formula & space group & case & theory & remark & result \\
\hline
RbDy(SO4)2 & Pnna & at 300 K & DFT (r2SCAN) & - & cubic anharmonicity of the forces at classical thermal amplitudes as a percentage of the harmonic term 14; percentage contribution of four-phonon processes to the scattering of heat-carrying phonons 10; coherences' conductivity κC as a percentage of total lattice thermal conductivity 14 \\
monoclinic Mg₆SeS₅ & C2/m & 300 K & DFT (r2SCAN) & - & frequency ω at which the normalized cumulative κL reaches 50% 68 cm^-1; frequency ω at which the normalized cumulative κL reaches 90% 211 cm^-1 \\
hexagonal Li₂O₂ & P6₃/mmc & - & DFT (r2SCAN) & - & low-frequency dielectric constant 8.6 \\
Mg4Te3S & Pmn21 & holes & HSE06 + spin-orbit coupling & - & S at carrier concentration 1e+18 cm⁻³ and T = 300 K 576 μV K⁻¹; S at carrier concentration 1e+19 cm⁻³ and T = 300 K 380 μV K⁻¹; S at carrier concentration 1e+20 cm⁻³ and T = 300 K 202 μV K⁻¹; S at carrier concentration 1e+21 cm⁻³ and T = 300 K 68 μV K⁻¹ \\
orthorhombic Dy₂BaS₄ & Pnma & - & r2SCAN+rVV10 & - & root-mean-square displacement of Ba along one axis at 0 K 0.038 Å; root-mean-square displacement of Dy along one axis at 0 K 0.034 Å; root-mean-square displacement of S along one axis at 0 K 0.051 Å \\
Ba3FeSbO7 & I4mm & - & r2SCAN+U & - & calculated E_gap 1.63 eV \\
L21 InAu₂Ho & - & - & DFT (r2SCAN) & - & unscreened plasma frequency 6.5 eV; ⟨v_F²⟩^(1/2) 0.94 ×10⁶ m/s; ħω_ln 5.9 meV; coupling-weighted RMS phonon energy 8.0 meV; λ⟨(ħω)²⟩ 44 meV²; phonon energy at 50% of the integrated e-ph coupling strength λ 5.4 meV \\
B-Ta₂O₅ & C2/c & free holes & HSE06 + spin-orbit coupling & - & S at carrier concentration 1e+18 cm⁻³ and T = 900 K 819 μV K⁻¹; S at carrier concentration 1e+19 cm⁻³ and T = 900 K 621 μV K⁻¹; S at carrier concentration 1e+20 cm⁻³ and T = 900 K 423 μV K⁻¹; S at carrier concentration 1e+21 cm⁻³ and T = 900 K 232 μV K⁻¹ \\
Bi2MnTe4 & R-3m & - & r2SCAN+rVV10 & - & a-axis CTE at 300 K 14.3 ppm/K; thermal expansion coefficient along the b axis at 300 K 14.3 ppm/K; axial thermal expansivity αc at 300 K 15.9 ppm/K \\
α-LiNH2 & I-4 & - & DFT (r2SCAN) & signs depend on the cell's orientation & e14 component of the piezoelectric stress tensor 0.11 C m⁻²; e15 component of the piezoelectric stress tensor -0.12 C m⁻²; e31 component of the piezoelectric stress tensor 0.01 C m⁻²; e36 component of the piezoelectric stress tensor -0.20 C m⁻² \\
BaGeTeO6 & P312 & - & DFT (r2SCAN) & signs depend on the cell's orientation & second-order nonlinear coefficient d22 -1.19 pm/V \\
tetragonal SnAlAgSe₄ & I-4 & - & r2SCAN+rVV10 and r2SCAN & - & stiffness matrix element C16 0.5 GPa \\